Task: estimate the HISS result for ordered In0.5Al0.25Ga0.25Se in I-42m.
Answer: calculated band gap 0.34 eV

Task: estimate the HSE06 hybrid DFT result for CaPt3Cu2 in P6/mmm (with the lattice vectors of BaPt3Cu2).
Answer: calculated band gap 0.00 eV

Q: What does rev-vdW-DF2 give for ordered In1.5Ga0.5S1.5Se1.5 in R3?
A: The calculated band gap is 0.00 eV.

Q: What does HSE06 hybrid DFT give for Sc2GeTe4 in C2/m?
A: The calculated band gap is 0.71 eV.

Q: What does DFT (PBEsol) give for ScAlN2 in Pmmn (-1.5% uniaxial strain along [100])?
A: The calculated band gap is 0.78 eV.

Q: What does rVV10 give for CH5NO2 in Pc?
A: The calculated band gap is 4.58 eV.

Task: estimate the B3PW91 result for Hg6SeTe5 in P-4m2.
Answer: calculated band gap 0.51 eV

Task: estimate the GLLB-SC result for tetragonal PbTiO3 in P4mm (+1.5% biaxial strain parallel to (110)).
Answer: calculated band gap 3.23 eV

Q: What does HSE06 hybrid DFT give for ordered Ba0.5Sr0.5Sn0.5Ge0.5 in Amm2?
A: The calculated band gap is 0.00 eV.

Task: estimate the HSE06 hybrid DFT result for NaAlBiH in P63mc.
Answer: calculated band gap 1.42 eV

Q: What does mBJ give for zinc-blende SiGe in F-43m?
A: The calculated band gap is 1.16 eV.
When Si0.5Ge0.5 (alloy, amorphous) is measured, the optical gap is 1.43 eV (film, hydrogenated a-Si,Ge:H, about 50 at.% Ge, magnetron sputtered, Tauc plot).

Task: estimate the r2SCAN meta-GGA result for ZrHf2SSe5 in P3m1 (uniaxial strain ∥ [11-20]: -1.5%, transverse dimensions constant).
Answer: calculated band gap 0.54 eV